HSE06 predicts that the silicon-tungsten pair (Si(Hf)–W(Hf)) in monoclinic hafnium(IV) oxide (charge 0, spin 1, about C1 symmetry, nucleus: O with 1 Si at 1.70 Å, 1 W at 2.36 Å and 2 Hf at 2.42 to 2.77 Å, 2.36 Å from the atom with the most spin) has an integrated p spin density inside the atomic PAW sphere of 0.008 electrons.